Computed values

DFT-r2SCAN run on CuBa2Ge3 [Fmmm] finished: Ge 4p electron count per atom (filled states) = 3.4, occupied Ge 4p band center relative to the Fermi level = -2.43 eV
DFT-r2SCAN run on IrCoP [F-43m] (remark: metallic, and in good metals electrons carry most of the heat) finished: Pugh's ductility index (B/G) = 2.63, P-wave velocity VP = 5.77 km/s, transverse sound velocity = 2.90 km/s, mean sound speed = 3.25 km/s, Debye temperature = 414 K, glass limit of κ_lat = 1.2 W/m-K
DFT-r2SCAN run on TaNb2 [I4/mmm] finished: absolute value of the nuclear quadrupole coupling constant of niobium = 3.19 MHz, highest NQR transition frequency for Nb = 0.532 MHz
DFT-r2SCAN run on RuTa5 [P4/mmm] (remark: metallic, and in good metals electrons carry most of the heat) finished: electronic part of the thermal conductivity at room temperature derived from the electrical resistivity via the W–F law = 53 W/m-K, Pugh's ductility index (B/G) = 2.64, P-wave velocity VP = 4.58 km/s, transverse sound velocity = 2.30 km/s, mean sound speed = 2.58 km/s, Debye temperature = 297 K, glass limit of κ_lat = 0.77 W/m-K
DFT-r2SCAN run on TiK2O3 [Cmcm] finished: mh* along c = 1.0 m₀, mh* (∥ b) = 3.1 m₀
DFT-r2SCAN run on Zr6P5 [C2/m] finished: Zr 4d electron count per atom (filled states) = 3.2, occupied Zr 4d band center relative to the Fermi level = -3.12 eV, P 3p electron count per atom (filled states) = 3.7, occupied P 3p band center relative to the Fermi level = -4.25 eV
DFT-r2SCAN run on La2MgPt4Sb3 [P-4m2] finished: Drude plasma frequency = 3.72 eV, Fermi-surface rms average of vF = 5.11 ×10⁵ m/s, interconnect figure of merit ρλ = 19.6 ×10⁻¹⁶ Ω m², lowest free-carrier plasma energy = 3.34 eV, plasma frequency along the direction where it is highest = 3.90 eV, resistivity–mean free path product along the best axis = 17.3 ×10⁻¹⁶ Ω m²
DFT-r2SCAN run on Ba3Ga2Ge4 [C2/m] finished: real permittivity ε′ at 633 nm = 9.7, ε2 at 633 nm = 12
DFT-r2SCAN run on Au8Ge [I4/mmm] finished: electronic density of states N(EF) with SO coupling = 0.36 per eV per atom
DFT-HSE06 run on Mn3Cr3V2O16 [P1] finished: max abs(m) in Mn atomic spheres = 2.72 Bohr magnetons, max abs(m) in Cr atomic spheres = 2.37 Bohr magnetons, max abs(m) in V atomic spheres = 0.15 Bohr magnetons, max abs(m) in O atomic spheres = 0.13 Bohr magnetons
DFT-HSE06 run on NiHgGe2O6 [C2/c] finished: computed electronic band gap = 2.87 eV
DFT-r2SCAN run on NiZr2P2 [P63/mmc] finished: shear modulus G = 93.1 GPa, tensile modulus = 236 GPa, Poisson's ratio (μ) = 0.27, theoretical density = 6.27 g/cm3, inverse volume compressibility = 165 GPa, universal anisotropy = 0.24
DFT-r2SCAN run on Mg6InSn5 [Immm] finished: DOS(EF) = 0.32 per eV per atom
DFT-r2SCAN run on Zn3MgCa4 [R-3m] finished: closest Ca–Zn contact distance = 3.08 angstrom, closest Ca–Mg contact distance = 3.28 angstrom
DFT-r2SCAN run on Y2C [Fd-3m] finished: logarithmic derivative of the magnetic moment with respect to volume = -0.97, inverse volume compressibility = 65.6 GPa
DFT-r2SCAN run on Pt2YbSi2 [I4/mmm] finished: imaginary dielectric function ε2 (interband only) at 3 eV = 6.7, imaginary dielectric function ε2 (interband only) at 5 eV = 7.6